First-principles data

According to HSE06, monoclinic Ba3NiRu2Ir3Sb4As2 in #5 (remark: doubtful: it includes the strain energy of another functional's geometry) has an excess enthalpy over a mechanical mixture of F222 Ba3NiRu2Ir3As6 and F222 Ba3NiRu2Ir3Sb6 of 10.18 meV per atom.